First-principles data

| formula | symmetry | case | theory | result |
|---|---|---|---|---|
| NbMoS4 | P-6m2 | at 0.5 GPa | PBE+D3(BJ) | a 3.220 angstrom; unit-cell parameter c 11.90 angstrom; mass density 4.927 g/cm³; nearest-neighbor distance averaged over all atoms 2.431 angstrom; ⟨d⟩ from the Nb site to its 6 NNs 2.449 angstrom |
| LiC6 | P6/mmm, hexagonal | (0001) biaxial strain, ε = -1.5% | PBEsol | strain perpendicular to the (0001) plane 0.144 % |